monoclinic Te2O5 in P2_1 was studied in DFT (r2SCAN), where its shortest Te–O distance equals 1.86 Å.
Within r2SCAN+rVV10, MnGeSe4 in P2/m is found to have a shortest Mn–Se distance of 2.48 Å and a shortest Ge–Se distance of 2.55 Å.
tetragonal BiTh2N2 in I4/mmm was studied in DFT (r2SCAN), where its shortest Th–N distance equals 2.34 Å and its shortest Bi–Th distance equals 3.74 Å.
Within r2SCAN+rVV10, tetragonal NpOAt in P4/nmm is found to have a shortest Np–O distance of 2.34 Å and a shortest Np–At distance of 3.49 Å.
Within DFT (r2SCAN), monoclinic Hf5TaC6 in C2/m is found to have a shortest Ta–C distance of 2.27 Å and a shortest Hf–C distance of 2.30 Å.
Within DFT (r2SCAN), rhombohedral Si5O(PO4)6 in R-3 is found to have a shortest P–O distance of 1.51 Å and a shortest Si–O distance of 1.59 Å.
Within DFT (r2SCAN), Zr4Al3C6 in P63/mmc is found to have a shortest Al–C distance of 1.93 Å and a shortest Zr–C distance of 2.29 Å.
Within DFT (r2SCAN), ScAlO3 perovskite in Pnma is found to have a shortest Al–O distance of 1.88 Å and a shortest Sc–O distance of 2.06 Å.
rhombohedral Ag2Ta4O11 in R-3c was studied in DFT (r2SCAN), where its shortest Ta–O distance equals 1.97 Å and its shortest Ag–O distance equals 2.55 Å.
Within r2SCAN+rVV10, trigonal BiInS2 in P3m1 is found to have a shortest Bi–S distance of 2.72 Å and a shortest In–S distance of 2.87 Å.
orthorhombic LiHg2PS4 in Pmn2_1 was studied in DFT (r2SCAN), where its shortest P–S distance equals 2.00 Å, its shortest Hg–S distance equals 2.56 Å and its shortest Li–S distance equals 2.70 Å.
Within r2SCAN+rVV10, monoclinic CrV2Te6 in C2/m is found to have a shortest V–Te distance of 2.65 Å and a shortest Cr–Te distance of 2.71 Å.
gamma-Ge3N4 was studied in DFT (r2SCAN), where its shortest Ge–N distance equals 1.89 Å.
cubic perovskite BaMoO3 was studied in DFT (r2SCAN), where its shortest Mo–O distance equals 2.03 Å and its shortest Ba–O distance equals 2.87 Å.
monoclinic In2AlSnSe6 in C2/c was studied in r2SCAN+rVV10, where its shortest Al–Se distance equals 2.41 Å, its shortest In–Se distance equals 2.60 Å and its shortest Sn–Se distance equals 2.84 Å.
Within r2SCAN+U, orthorhombic Ba2LaTi3O9 in Cmmm is found to have a shortest Ti–O distance of 1.98 Å, a shortest La–O distance of 2.69 Å and a shortest Ba–O distance of 2.81 Å.